DFT (r2SCAN) run on tetragonal PbTiO3 in P4mm, Be on Ti's site finished: beryllium Bader net charge at a total defect charge of 0 = 1.76 e, beryllium Bader net charge at a total defect charge of -2 = 1.76 e